Task: estimate the rev-vdW-DF2 result for the reaction Hf(CH3)* + H* → Hf* + CH4* on Hf/N-terminated HfN(100) (remark: this method puts whole depositions too far uphill).
Answer: ΔE of reaction with adsorbates at infinite separation 0.86 eV

Q: What does optB88-vdW//rev-vdW-DF2 give for the surface reaction CCHC(ads) → CHC(ads) + C(ads) on carbon-covered Rh(111) (4.0 C atoms/nm²) (slab cell with a surface area of 1.01 nm²) (remark: not checked against measurements; the layer rearranges into a higher form than its reference, and a lower one may exist)?
A: The ΔE of reaction with adsorbates at infinite separation is 0.60 eV.

Q: What does optB88-vdW//rev-vdW-DF2 give for CH3CHCH2* → CH3CHCH* + H* on θ-CuAl2(101) (Al/Cu-terminated) (remark: not checked against measurements)?
A: The ΔE of reaction with adsorbates at infinite separation is -0.17 eV.

Q: What does rev-vdW-DF2 give for the reaction ZrCp2Cl2* → ZrCp2Cl* + Cl* on Al-terminated D023-ZrAl3(110) (remark: this method puts whole depositions too far uphill)?
A: The ΔE of reaction with adsorbates at infinite separation is -0.54 eV.

Task: estimate the r2SCAN on r2SCAN+rVV10 geometries result for the reaction C=C + HCl → C(Cl)-CH of one molecule with one C=C bond in hydrogenated a-C containing 36 atom % H (C96H54 supercell) (at one 1.37 Å bond picked for a low product, with the attacked C bonded to 1 H and 2 C, and the double bond's other C to 3 C at angles of 108° and 127° to the bond) (remark: the same calculation in r2SCAN+rVV10 missed its lab check on reaction energies; the glass is a bond-switching model).
Answer: reaction energy ΔE referenced to the isolated molecule and the bare glass, negative if favorable -1.34 eV

Q: What does r2SCAN+rVV10//rev-vdW-DF2 give for the reaction cyclo[CCHCHCHCHCH]* → CHCHCHCHCCH* on W(110) (remark: not checked against measurements)?
A: The ΔE of reaction with adsorbates at infinite separation is -1.63 eV.

Task: estimate the RPBE//rev-vdW-DF2 result for bond scission in AlH(CH3)2* to give AlH(CH3)* and CH3* on the NiAl(110) slab terminated by Al and Ni and precovered with nickel at 22.4 atoms/nm² (slab cell with a surface area of 0.94 nm²) (remark: this method puts whole depositions too far uphill; the surface itself rearranges; the program warned about an electronic state; the layer rearranges into a higher form than its reference, and a lower one may exist; an adsorbed state may be short-lived; it may split as it lands; the layer rearranges into a lower form than its reference).
Answer: ΔE of reaction with adsorbates at infinite separation 0.08 eV

Task: estimate the ωB97M-V//r2SCAN+rVV10 result for the reaction WF5* → WF4* + F* (further dissociation; following WF6 → WF5* + F*; the grafted W is bonded to two O of the surface) on clean (-111) facet of monoclinic ZrO2 (in-plane supercell area 1.33 nm²) (remark: not checked against measurements).
Answer: reaction energy ΔE -0.11 eV and reaction energy to the product at the most stable site found -0.87 eV

Task: estimate the optB88-vdW//rev-vdW-DF2 result for the elementary step ZrF4(ads) + SiCl3(ads) → ZrF3(ads) + SiCl3F(ads) on Si-terminated ZrSi2(021) (c < a < b axis setting) (remark: this method puts whole depositions too far uphill).
Answer: ΔE of reaction with adsorbates at infinite separation 0.84 eV

Q: What does RPBE//rev-vdW-DF2 give for the reaction Al(acac)Cl* → AlCl* + acac* on Al/Cu-terminated η2-CuAl(001) (axes b < c < a) (acac: acetylacetonate) (remark: this method puts whole depositions too far uphill)?
A: The ΔE of reaction with adsorbates at infinite separation is 0.81 eV.

Task: estimate the r2SCAN+rVV10//rev-vdW-DF2 result for the reaction Al(Me-amd)* → Al* + Me-amd* on Cu(111) (Me-amd: N,N'-dimethylacetamidinate) (remark: this method puts whole depositions too far uphill).
Answer: ΔE of reaction with adsorbates at infinite separation 1.41 eV

Task: estimate the rev-vdW-DF2 result for the reaction Ru(Me-amd)(CO)* → Ru(CO)* + Me-amd* on Al/Ru-terminated RuAl(110) (Me-amd: N,N'-dimethylacetamidinate) (remark: this method puts whole depositions too far uphill).
Answer: ΔE of reaction with adsorbates at infinite separation 0.53 eV